Computed values

compound; space group; theory; remark; magnetic moment [μB per atom]
InRhY2; Fm-3m; r2SCAN; -; 0.0
CaGe2MgO6; R3; r2SCAN; -; 0.0
SrTiSi2O7·3H2O; P1; r2SCAN; -; 0.0
ScBe2P2; P-3m1; PBE; -; 0.0
DyMoO4; I41/a; r2SCAN; "4f moments left out; the magnetic order is undecided"; 0.2
AlH6Y; R-3m; r2SCAN+rVV10; -; 0.0
Zr2SiSb3; P-4m2; r2SCAN+rVV10; -; 0.0
CsNi2Te3; P-3m1; r2SCAN+rVV10; -; 0.0
potassium dithionate; P321; r2SCAN; -; 0.0
As3PS6; P1; r2SCAN+D4; -; 0.0
Cl6Cu2HoLi; Pmn21; r2SCAN; 4f moments left out; 0.0
B2C2LiSc; Cmc21; r2SCAN; -; 0.0
Be3Co2Ni; P-3m1; r2SCAN; the magnetic order is undecided; 0.0
AgAsLaPZn; P3m1; r2SCAN; -; 0.0
F12HIr2Na5; P1; r2SCAN; -; 0.0
mercuric bromide; P42/nmc; HSE06+D3; -; 0.0
AuNbPt; Imm2; PBEsol; -; 0.0
Al5PdSc; P4/mmm; PBEsol; -; 0.0
BeKScTe3; Cmcm; r2SCAN; -; 0.0
Br4CaMg; P2/m; r2SCAN+rVV10; -; 0.0
ZrTcZn; Cmcm; PBE; -; 0.0
AcF6Li2Rb; P4/mmm; r2SCAN; -; 0.0
titanium(III) oxychloride; Pmmn; r2SCAN; -; 0.0
AlBRe; Cmcm; r2SCAN+rVV10; -; 0.0